PBE run on CsCl-type AuY, in the YZn lattice finished: near-Fermi-level density of states (DOS, window half-width ≈ 0.2 eV) = 0.593 states/eV per atom, average band velocity magnitude at EF = 6.075 10⁵ m/s, Hill shear modulus = 35.10 GPa, E_Hill = 93.49 GPa, c11 = 136.0 GPa, c12 = 71.04 GPa
PBE run on In3Al2AsSb4 in R3m (remark: doubtful) finished: near-Fermi-level density of states (DOS, window half-width ≈ 0.2 eV) = 0.035 states/eV per atom
PBEsol run on Ni4Co2FeMn in C2/m, uniaxial [001] strain of -3.6% finished: near-Fermi-level density of states (DOS, window half-width ≈ 0.2 eV) = 1.056 states/eV per atom, spin polarisation in the vicinity of the Fermi level = -11.39 %, maximum local spin moment = 2.746 μB, axial stress under uniaxial loading (tensile positive) = -12.38 GPa
vdW-DF2 run on Zn6WTi in P4/mmm, (001) biaxial strain, ε = +2% finished: near-Fermi-level density of states (DOS, window half-width ≈ 0.2 eV) = 0.430 states/eV per atom, E(ε) − E(0) = 5.697 meV atom⁻¹, half-trace of the in-plane stress tensor (compression negative) = 2.947 GPa
PBE+D3 run on InCu in Pm-3m, in the AgIn lattice finished: near-Fermi-level density of states (DOS, window half-width ≈ 0.2 eV) = 0.448 states/eV per atom, average band velocity magnitude at EF = 11.15 10⁵ m/s
PBE run on GaCo3Fe2 in P4/mmm finished: near-Fermi-level density of states (DOS, window half-width ≈ 0.2 eV) = 0.501 states/eV per atom, spin polarisation in the vicinity of the Fermi level = -30.29 %, maximum local spin moment = 2.769 μB
GFN1-xTB (tight binding) run on NbS2, sheet finished: near-Fermi-level density of states (DOS, window half-width ≈ 0.2 eV) = 1.474 states/eV per atom, average in-plane Young's modulus of the sheet = 47.86 N/m
r²SCAN run on AlAuMn6C2 in P4/mmm finished: near-Fermi-level density of states (DOS, window half-width ≈ 0.2 eV) = 0.439 states/eV per atom, spin polarisation in the vicinity of the Fermi level = -17.39 %, maximum local spin moment = 3.132 μB
LDA run on MoSnO4 in Cmmm, (001) biaxial strain, ε = +1.5% finished: near-Fermi-level density of states (DOS, window half-width ≈ 0.2 eV) = 0.409 states/eV per atom, spin polarisation in the vicinity of the Fermi level = 64.25 %, maximum local spin moment = 1.698 μB
PBEsol+U run on Sr2TiMoO6 in Fm-3m, on the lattice of Sr2MnMoO6 finished: near-Fermi-level density of states (DOS, window half-width ≈ 0.2 eV) = 0.348 states/eV per atom
PBE run on NbZr2N3 in I4/mmm, uniaxial [001] strain of +0.5% finished: near-Fermi-level density of states (DOS, window half-width ≈ 0.2 eV) = 0.404 states/eV per atom, E(ε) − E(0) = 0.411 meV atom⁻¹, axial stress under uniaxial loading (tensile positive) = 2.378 GPa
GFN1-xTB (tight binding) run on Ge6O in P-31m, at a pressure of 20 GPa (remark: doubtful: it relaxed to a cell whose proportions differ from the given one's by over 8%) finished: near-Fermi-level density of states (DOS, window half-width ≈ 0.2 eV) = 0.568 states/eV per atom